## potassium adatom on a free-standing trigonal-prismatic (2H) MoSe2 monolayer
HSE results
remark: such sites, shapes and spins missed their lab check
z(K) − z(outer atomic plane), charge state q = 0: 2.58 Å
Bader charge of the K atom in charge state 0: 0.89 e

## 1T-PtSe2 (monolayer, free-standing), defect: K adatom
HSE results
remark: such sites, shapes and spins missed their lab check
z(K) − z(outer atomic plane), charge state q = 0: 2.53 Å
Bader charge of the K atom in charge state 0: 0.87 e
total magnetic moment (spin only) in charge state -1: 0.0 Bohr magnetons
nearest-neighbor K–Se distance in charge state -1: 3.22 Å
z(K) − z(outer atomic plane), charge state q = -1: 2.47 Å
Bader charge of the K atom in charge state -1: 0.82 e